Calculated properties

SrB6(110) surface (Pm-3m), 14.8 Å film
functional: SevenNet-0+D3(BJ) (machine-learned potential)
surface formation energy: 2.63 J/m2

CsCl-type TiRu(110) surface, 10.9 Å film
functional: GGA-PBEsol
remark: doubtful: it includes the strain energy of another functional's geometry
surface formation energy: 2.87 J/m2

Pt2Mo-type VNi2(010) surface (Immm), 7.0 Å film
functional: MACE-MPA-0 (machine-learned potential)
surface formation energy: 2.88 J/m2

SnSi3C4 (R3m), (11-20) surface, 8.1 Å film
functional: r²SCAN
remark: doubtful: it includes the strain energy of another functional's geometry
surface formation energy: 2.32 J/m2

PtNi4Al5(110) surface (P4/mmm), 6.1 Å film
functional: GGA-PBE
remark: doubtful: it includes the strain energy of another functional's geometry
surface formation energy: 1.57 J/m2

rhombohedral Bi(0001) surface (R-3m), 3.8 Å film
functional: PET-MAD-S 1.6 (machine-learned potential)
surface formation energy: 0.14 J/m2
measured: Bi (phase not stated): mean surface energy = 0.501 J/m² (509 to 518 K)

Fe3Si (Fm-3m), (110) surface, 5.9 Å film
functional: PET-OMat-S (machine-learned potential)
surface formation energy: 2.17 J/m2

HfZr2N3(10-10) surface (P-3m1), 8.3 Å film
functional: GGA-PBEsol
surface formation energy: 2.85 J/m2

Mg2MnB6(001) surface (C2/m), 12.3 Å film
functional: SevenNet-0 (machine-learned potential)
surface formation energy: 1.62 J/m2

CaBe2Ge2(100) surface (P4/nmm), 5.9 Å film
functional: WC
surface formation energy: 1.26 J/m2

PdSi (P213), (001) surface, 9.8 Å film
functional: GGA-PBEsol
remark: doubtful: it includes the strain energy of another functional's geometry
surface formation energy: 0.86 J/m2

CoNiSi2 (Pmc21), (010) surface, 5.8 Å film
functional: PET-OMAD-S (machine-learned potential)
surface formation energy: 3.29 J/m2

ZrTa2C3(10-10) surface (P-3m1), 5.5 Å film
functional: vdW-DF-cx
remark: doubtful: it includes the strain energy of another functional's geometry
surface formation energy: 4.27 J/m2

fcc Ti(001) surface, 14.2 Å film
functional: CHGNet 0.3.0 (machine-learned potential)
surface formation energy: 0.81 J/m2
measured: Ti (P63/mmc): mean surface energy = 1.7 J/m²

Y2O3(0001) surface (R-3c), 14.9 Å film
functional: DFT-LDA
remark: doubtful: it includes the strain energy of another functional's geometry
surface formation energy: 1.72 J/m2
measured: Y2O3 (cubic, Ia-3): mean surface energy = 1.66 J/m² (surface enthalpy)

NbW2Si6(100) surface (C2/m), 8.0 Å film
functional: GGA-PBE
surface formation energy: 2.17 J/m2

hcp Ru (P63/mmc), (0001) surface, 6.4 Å film
functional: WC
remark: doubtful: it includes the strain energy of another functional's geometry
surface formation energy: 2.90 J/m2

Ti2Ga(10-10) surface (P63/mmc), 11.6 Å film
functional: PET-MAD-S 1.6 (machine-learned potential)
surface formation energy: 2.28 J/m2

BaCr2As2(101) surface (I4/mmm), 3.8 Å film
functional: MACE-MPA-0 (machine-learned potential)
remark: not the ground state
surface formation energy: 0.94 J/m2

MoCr2Si6(001) surface (C222), 6.4 Å film
functional: vdW-DF-cx
remark: doubtful: it includes the strain energy of another functional's geometry
surface formation energy: 2.36 J/m2

Ga3P2As (I-4m2), (100) surface, 5.8 Å film
functional: GGA-PBE
remark: doubtful: it includes the strain energy of another functional's geometry
surface formation energy: 0.71 J/m2

ZnFeTe2(11-20) surface (P-3m1), 4.2 Å film
functional: GGA-PBE
remark: doubtful: it includes the strain energy of another functional's geometry
surface formation energy: 0.19 J/m2

WMo (Cmmm), (010) surface, 6.7 Å film
functional: PET-OMAD-S (machine-learned potential)
surface formation energy: 3.31 J/m2

InAl2SbAs2 (Imm2), (100) surface, 10.5 Å film
functional: MACE-MPA-0+D3(BJ) (machine-learned potential)
surface formation energy: 0.71 J/m2

ScSn3(0001) surface (P63/mmc), 11.3 Å film
functional: r2SCAN+SOC
remark: doubtful: it includes the strain energy of another functional's geometry
surface formation energy: 0.40 J/m2

AgCu2Sn(11-20) surface (P-6m2), 8.1 Å film
functional: PET-OMAD-S (machine-learned potential)
remark: doubtful: the cells may differ in a second way, such as a distortion that only some of them made, so their differences needn't come from the stated change
surface formation energy: 0.90 J/m2

2H-InAs(10-10) surface, 15.1 Å film
functional: GGA-PBE
surface formation energy: 0.38 J/m2
measured: InAs (F-43m): surface energy = 0.43 J/m² (single crystal, (110) face, indentation)

delta-ZnCl2(100) surface, 6.4 Å film
functional: PET-MAD-S 1.6 (machine-learned potential)
surface formation energy: 0.16 J/m2

dhcp Al(0001) surface, 4.7 Å film
functional: GGA-PBEsol
surface formation energy: 0.93 J/m2
measured: Al (Fm-3m): mean surface energy = 1.08 J/m² (at the melting point)

MnSTe(100) surface (Pca21), 5.9 Å film
functional: GGA-PBE
remark: doubtful: it includes the strain energy of another functional's geometry
surface formation energy: 0.00 J/m2

LiAlH4(110) surface (P-43m), 8.5 Å film
functional: r²SCAN
remark: doubtful: it includes the strain energy of another functional's geometry
surface formation energy: 0.25 J/m2

hcp Hf(10-10) surface, 8.2 Å film
functional: PET-OMat-S (machine-learned potential)
surface formation energy: 1.95 J/m2